Simulation summary

aluminum arsenide (AlAs) (F-43m, no. 216), uniaxial deformation normal to the (111) planes, Poisson effect suppressed
functional: DFT-r2SCAN
normal stress σ along the in-plane [1-10] direction at the highest point of the stress-strain curve (σ > 0 in tension): 2.61 GPa
normal stress σ acting in the plane at 90° to [1-10], at the highest point of the stress-strain curve (σ > 0 in tension): 2.61 GPa
minimum Al–As distance at maximum stress among atoms that are neighbors in the unstrained crystal: 2.5 angstrom
maximum Al–As bond length at peak stress (bonds as defined in the unstrained crystal): 2.87 angstrom